First-principles data

When diffusion of the pair of substitutional Mn and a vacancy on Al sites along the Σ5 (310)[001] symmetric tilt grain boundary in CsCl-type IrAl is calculated with PBEsol (remark: not checked against measurements; a path might leave an antisite behind), the migration energy along [13̄0] is 4.27 eV, the minimum migration barrier over directions, relative to the bulk value is -1.99 eV and the migration barrier in the easiest direction minus the bulk's, plus the segregation energy is -1.53 eV.

We ran r2SCAN on Znᵢ diffusion in W₂C (P3̄1m) (remark: not checked against measurements) and found that its in-plane migration barrier, (001) plane is 1.61 eV, its migration energy for three-dimensional diffusion is 2.81 eV and its formation energy of the highest transition state for Zn migration, referenced to bulk Zn is 5.86 eV.

We ran RPBE on r²SCAN geometries on Au migration by the vacancy mechanism in NbC (Fm-3m) (on Nb's site, paired with a vacancy of Nb) (remark: not checked against measurements; the ideal crystal is unstable in this method; an upper bound; activation energies built on it missed their lab check) and found that its migration energy for three-dimensional diffusion is 3.37 eV.

When an Al interstitial in AuAl (P2₁/m) (unit cell angle β = 92°) is calculated with PBEsol (remark: the same calculation in r2SCAN missed its lab check on diffusion in compounds; a lower path may exist; the path runs obliquely to this direction), the activation energy for migration across (001) is 0.83 eV and the activation energy of diffusion, formation plus migration, across (001), stoichiometric crystal at 300 °C is 2.80 eV.

We ran RPBE on r²SCAN geometries on Hf diffusion via vacancies in V₂AlC (P6₃/mmc) (substituting for Al, as a complex with a vacant Al site) (remark: not checked against measurements; activation energies built on it missed their lab check) and found that its in-plane migration barrier, (001) plane is 0.87 eV and its peak energy of the highest impurity–vacancy exchange step, measured from the most strongly bound impurity–vacancy pair is 0.87 eV.

When Pᵢ diffusion in cubic Y₂O₃ (Ia3̄) (path: the lowest for long-range travel, charge -1) is calculated with r2SCAN (remark: not checked against measurements), the Em is 1.16 eV.

When Alᵢ diffusion in TiSi (Pnma) (setting with b shortest and a longest) is calculated with PBEsol on r²SCAN geometries (remark: not checked against measurements), the migration energy along [100] is 2.21 eV, the migration energy for three-dimensional diffusion is 2.23 eV, the formation energy of the highest transition state for Al migration, referenced to bulk Al is 6.40 eV, the ΔE (true interstitial − most stable form, on a host atom's site) is 0.46 eV and the direct interstitial hopping barrier (no intermediate substitutional configuration) is 1.77 eV.

When Fe diffusion via vacancies in TaB₂ (P6/mmm) (substituting for Ta, as a complex with a vacant Ta site) is calculated with RPBE on r²SCAN geometries (remark: not checked against measurements; an upper bound; activation energies built on it missed their lab check), the in-plane migration barrier, (001) plane is 4.64 eV, the upper-bound activation energy for migration in three dimensions is 6.52 eV and the peak energy of the highest impurity–vacancy exchange step, measured from the most strongly bound impurity–vacancy pair is 1.58 eV.

When diffusion of the pair of substitutional S and a vacancy on Si sites in bulk fluorite NiSi2 is calculated with PBEsol (remark: not checked against measurements), the migration energy barrier is 1.40 eV.

We ran r2SCAN on vanadium diffusion via vacancies in Hf (P6₃/mmc) (substituting for Hf, as a complex with a vacant Hf site) (remark: not checked against measurements) and found that its in-plane migration barrier, (001) plane is 0.74 eV, its upper-bound activation energy for migration in three dimensions is 0.75 eV, its peak energy of the highest impurity–vacancy exchange step, measured from the most strongly bound impurity–vacancy pair is 0.74 eV and its Eb(solute–vacancy), with Eb > 0 for attraction is 0.06 eV.

When Ir migration by the vacancy mechanism in RuAl (Pm-3m) (on Ru's site, paired with a vacancy of Ru) is calculated with optB86b-vdW on r²SCAN geometries (remark: not checked against measurements; activation energies built on it missed their lab check), the migration energy for three-dimensional diffusion is 2.52 eV and the peak energy of the highest impurity–vacancy exchange step, measured from the most strongly bound impurity–vacancy pair is 2.52 eV.

We ran RPBE on r²SCAN geometries on Y diffusion via vacancies in Ti₂CN (I4₁/amd) (atomically ordered alloy, impurity substituting for titanium and paired with a vacant titanium site) (remark: not checked against measurements; activation energies built on it missed their lab check) and found that its migration energy for three-dimensional diffusion is 4.05 eV and its peak energy of the highest impurity–vacancy exchange step, measured from the most strongly bound impurity–vacancy pair is 3.93 eV.